First-principles data

According to PET-OMat, harmonic, on a structure that the potential relaxed and DFT didn't, Sr₄CoN₃ (I4/mmm) has a lowest optical phonon at Γ (negative if imaginary) by a learned potential of 52 cm⁻¹, a highest phonon at Γ without the LO shift by a learned potential of 714 cm⁻¹, a lowest phonon among the waves that double the cell (negative if imaginary) by a learned potential of 16 cm⁻¹, a most imaginary phonon (negative, or 0 if there is none) by a learned potential of 0 cm⁻¹, a top of the phonon spectrum by a learned potential of 724 cm⁻¹ and a mean phonon frequency by a learned potential of 214 cm⁻¹.